Simulation summary

1. orthorhombic Cu₃TaTe₂Se₂ (No. 35): r2SCAN meta-GGA bulk modulus B_0 36 GPa
2. trigonal Ti₆ON₂ (No. 162): r2SCAN meta-GGA bulk modulus B_0 203 GPa